SnRh4La2As3 in P-4m2, tetragonal by DFT-r2SCAN → number of electrons in occupied 5s states per Sn atom 1.3, occupied Sn 5s band centre relative to E_F -7.91 eV, number of electrons in occupied 5p states per Sn atom 2.5, occupied Sn 5p band centre relative to E_F -3.57 eV, number of electrons in occupied 4s states per As atom 1.5, occupied As 4s band centre relative to E_F -11.90 eV
C10H8I2N2Pd in C2/c, monoclinic by r²SCAN+rVV10 → number of electrons in occupied 2p states per C atom 2.6, band center ε_2p − E_VBM of occupied C states -5.59 eV, number of electrons in occupied 5p states per I atom 5.4, band center ε_5p − E_VBM of occupied I states -1.18 eV
Gd2ThP3 in Immm by DFT-r2SCAN → number of electrons in occupied 5d states per Gd atom 2.0, number of electrons in occupied 4f states per Gd atom 7.1, occupied Gd 4f band centre relative to E_F -5.50 eV, number of electrons in occupied 6d states per Th atom 2.6, number of electrons in occupied 5f states per Th atom 0.5, occupied Th 5f band centre relative to E_F -2.24 eV
Sr5Si7 in P-62m, hexagonal by DFT-r2SCAN → number of electrons in occupied 3p states per Si atom 3.4, occupied Si 3p band centre relative to E_F -2.89 eV
Co6GaB2 in Immm by DFT-r2SCAN → number of electrons in occupied 3d states per Co atom 7.8, occupied Co 3d band centre relative to E_F -2.50 eV, number of electrons in occupied 4s states per Ga atom 1.2, occupied Ga 4s band centre relative to E_F -8.13 eV, number of electrons in occupied 4p states per Ga atom 2.6, occupied Ga 4p band centre relative to E_F -4.50 eV
Cs2AuCl5 in I4mm by r²SCAN+rVV10 → number of electrons in occupied 5p states per Cs atom 6.0, band center ε_5p − E_VBM of occupied Cs states -6.92 eV, number of electrons in occupied 5d states per Au atom 9.0, band center ε_5d − E_VBM of occupied Au states -4.32 eV, number of electrons in occupied 3p states per Cl atom 5.5, band center ε_3p − E_VBM of occupied Cl states -2.22 eV
Ir4La3Ge4 in Immm, orthorhombic by DFT-r2SCAN → number of electrons in occupied 4s states per Ge atom 1.3, occupied Ge 4s band centre relative to E_F -9.29 eV, number of electrons in occupied 4p states per Ge atom 2.8, occupied Ge 4p band centre relative to E_F -3.55 eV
Pt3PdLaB in P6/mmm, hexagonal by DFT-r2SCAN → number of electrons in occupied 5d states per La atom 2.0, occupied La 5d band centre relative to E_F -3.45 eV, number of electrons in occupied 4f states per La atom 0.2, occupied La 4f band centre relative to E_F -2.66 eV, number of electrons in occupied 4d states per Pd atom 9.3, occupied Pd 4d band centre relative to E_F -2.61 eV
C20H32O6 in C2 by r²SCAN+rVV10 → number of electrons in occupied 2p states per C atom 2.8, band center ε_2p − E_VBM of occupied C states -4.78 eV, number of electrons in occupied 1s states per H atom 0.7, band center ε_1s − E_VBM of occupied H states -4.90 eV, number of electrons in occupied 2p states per O atom 4.4, band center ε_2p − E_VBM of occupied O states -3.69 eV
CrCoMg14O16 in Pmmm, orthorhombic by r²SCAN+U → number of electrons in occupied 3d states per Co atom 7.7, occupied Co 3d band centre relative to E_F -2.40 eV, number of electrons in occupied 3d states per Cr atom 4.3, occupied Cr 3d band centre relative to E_F -4.21 eV, number of electrons in occupied 2p states per O atom 5.5, occupied O 2p band centre relative to E_F -5.71 eV
Sn3Y10As3 in P-62m, hexagonal by DFT-r2SCAN → number of electrons in occupied 4s states per As atom 1.5, occupied As 4s band centre relative to E_F -11.32 eV, number of electrons in occupied 4p states per As atom 3.9, occupied As 4p band centre relative to E_F -3.37 eV
Ba2TlKF8 in P2/m, monoclinic by DFT-r2SCAN → number of electrons in occupied 5p states per Ba atom 5.9, band center ε_5p − E_VBM of occupied Ba states -8.69 eV, number of electrons in occupied 2p states per F atom 5.7, band center ε_2p − E_VBM of occupied F states -1.45 eV